DFT results

| Crystal | Symmetry | Case | Method | Distance from Fe to its nearest atom (in the bulk, charge +1) [Å] | Löwdin charge of Fe (in the bulk, charge +1) [e] | Hirshfeld moment of Fe (in the bulk, charge +1) [μB] |
|---|---|---|---|---|---|---|
| Si | Fd-3m | 90° Shockley partial dislocation with an Fe interstitial, Burgers vector 1/6⟨112⟩, line along ⟨110⟩, glide plane (111), core structure: glide set, with the double-period reconstruction, one defect per 15.4 Å of line | DFT-r2SCAN | 2.41 | 0.77 | 2.46 |